{"formula": "methylated amorphous SiO2 (a model of SiOCH), with 2.8 Si-CH3 and 1.4 OH per nm²", "case": "bis(cyclopentadienyl)cobalt adsorbed on a full inhibitor layer of (dimethylamino)trimethylsilane (bound by SiMe3(NMe2) + H* → SiC3H9* + C2H7N; 0.7 per nm²), 1.45 nm² cell", "xc": "r²SCAN+rVV10", "remark": "one patch of a glass that a learned potential made; the slab may have a lower form", "d_min(H_molecule–O_surface) [angstrom]": 2.40, "precursor Co height relative to the top of the undisturbed layer (highest heavy atom) [angstrom]": 0.3, "sum of the Bader net atomic charges over the adsorbed molecule [e]": 0.01}
{"formula": "a-MoO3 surface (4.1 OH nm⁻²) representing the native oxide of molybdenum", "case": "aniline adsorbed, 1.46 nm² supercell", "xc": "r²SCAN+rVV10", "remark": "an electron probably moves on adsorption; one patch of a glass that a learned potential made; the adsorbed molecule is an ion", "d_min(H_molecule–O_surface) [angstrom]": 1.95, "sum of the Bader net atomic charges over the adsorbed molecule [e]": 0.94}